Simulation summary

cubic titanium(IV) carbide, (001) surface plane, 10.7 Å film by DFT-PBEsol => DOS within ~0.2 eV of EF 0.156 states/eV per atom
IrNiSi₂ (Pmn2₁), (100) surface plane, 5.2 Å film by DFT (r2SCAN) => DOS within ~0.2 eV of EF 0.414 states/eV per atom
PbSc₂Zn (P4/mmm), (110) surface plane, 9.8 Å film by DFT-PBE => DOS within ~0.2 eV of EF 1.089 states/eV per atom
zinc-blende tantalum(IV) carbide by DFT (LDA) => DOS within ~0.2 eV of EF 0.367 states/eV per atom, Fermi velocity averaged over the Fermi surface 6.863 10⁵ m/s
Cu3Au-type MnNi₃, (111) surface plane, 8.2 Å film by DFT-PBE => DOS within ~0.2 eV of EF 1.062 states/eV per atom, spin polarization near EF -28.59 %, maximum spin magnetic moment on a single atom 3.646 Bohr magnetons
Rh2Sn (Pnma), (010) surface, 4.2 Å film by revPBE => DOS within ~0.2 eV of EF 1.050 states/eV per atom
N₄NbTi₃ (P4/mmm) by DFT-PBE => DOS within ~0.2 eV of EF 0.428 states/eV per atom
HfRu, (110) thin film, about 9 Å thick by DFT-PBEsol => DOS within ~0.2 eV of EF 0.612 states/eV per atom
ordered Si₀.₅Ge₀.₅C (P4/mmm), (110) surface plane, 8.5 Å film by PW91 (remark: doubtful) => DOS within ~0.2 eV of EF 0.369 states/eV per atom
Hf₂Ta₃ (C2/m), (100) surface plane, 20.7 Å film by DFT-PBEsol => DOS within ~0.2 eV of EF 1.245 states/eV per atom
Pt2Mo-type VNi2 (Immm), (001) surface, 15.0 Å film by DFT-PBE => DOS within ~0.2 eV of EF 1.087 states/eV per atom
ordered W₀.₅Mo₀.₅O₂ (Cmmm), (100) surface plane, 7.0 Å film by PW91 => DOS within ~0.2 eV of EF 0.477 states/eV per atom
α-AuTi₃, (111) surface plane, 9.3 Å film by DFT (r2SCAN) => DOS within ~0.2 eV of EF 1.442 states/eV per atom
L12 MnPt3 (Pm-3m), (111) surface, 4.4 Å film by DFT-PBE => DOS within ~0.2 eV of EF 1.111 states/eV per atom, spin polarization near EF 5.48 %, maximum spin magnetic moment on a single atom 3.888 Bohr magnetons
TaW (Cmmm), (010) surface, 9.3 Å film by WC => DOS within ~0.2 eV of EF 0.800 states/eV per atom
cobalt(II) antimonate (P4₂/mnm), (100) surface plane, 4.7 Å film by DFT-PBEsol => DOS within ~0.2 eV of EF 0.375 states/eV per atom, spin polarization near EF -76.15 %, maximum spin magnetic moment on a single atom 2.556 Bohr magnetons
hafnium(IV) telluride (P3̄m1) by LDA (VWN) => DOS within ~0.2 eV of EF 0.309 states/eV per atom, Fermi velocity averaged over the Fermi surface 5.216 10⁵ m/s
NiPt (R3̄m), (101̄0) surface plane, 5.4 Å film by DFT-PBEsol => DOS within ~0.2 eV of EF 1.670 states/eV per atom, spin polarization near EF -56.83 %, maximum spin magnetic moment on a single atom 0.885 Bohr magnetons
titanium, (0001) thin film, about 12 Å thick by DFT-PBEsol => DOS within ~0.2 eV of EF 1.437 states/eV per atom
Pt2GeSi (Pmn21), (100) surface, 7.3 Å film by DFT-PBE => DOS within ~0.2 eV of EF 0.435 states/eV per atom
titanium monosilicide, (010) thin film, about 12 Å thick, with Zr for the outermost Ti by DFT-PBEsol => DOS within ~0.2 eV of EF 0.676 states/eV per atom
tetragonal tungsten silicide, (110) surface plane, 9.1 Å film by DFT-PBE => DOS within ~0.2 eV of EF 0.530 states/eV per atom
InY₂ (P6₃/mmc) by DFT-PBE => DOS within ~0.2 eV of EF 1.299 states/eV per atom
ZrCuSi2 (P4/nmm), (100) surface, 5.5 Å film by DFT (r2SCAN) => DOS within ~0.2 eV of EF 0.520 states/eV per atom